Simulation summary

Lu3Ni8Al (P6_3/mmc, hexagonal); r²SCAN; C_abs/V of a small sphere in water (400–700 nm): 17 μm²/μm³; C_abs/V of a small sphere in water (700–1350 nm): 4.4 μm²/μm³
NbIr (Pmma, orthorhombic); r²SCAN; C_abs/V of a small sphere in water (400–700 nm): 9.4 μm²/μm³; C_abs/V of a small sphere in water (700–1350 nm): 4.8 μm²/μm³
HfNiGe2 (P4/nmm, tetragonal); r²SCAN; C_abs/V of a small sphere in water (400–700 nm): 16 μm²/μm³; C_abs/V of a small sphere in water (700–1350 nm): 4.3 μm²/μm³
CaIn4SnSe8 (R3m); r2SCAN+rVV10; C_abs/V of a small sphere in water (400–700 nm): 4.9 μm²/μm³; C_abs/V of a small sphere in water (700–1350 nm): 1.8 μm²/μm³